Computed values

Task: estimate the GGA-PBE result for rhombohedral Al<sub>8</sub>As<sub>3</sub>Bi<sub>4</sub>P (R3m).
Answer: mixing enthalpy with respect to R3m Al<sub>2</sub>AsBi and R3m Al<sub>2</sub>PBi 1.093 meV/atom

Task: estimate the DFT-LDA result for Al4AsPBi2 (Pm).
Answer: mixing enthalpy with respect to R3m Al<sub>2</sub>AsBi and R3m Al<sub>2</sub>PBi 1.340 meV/atom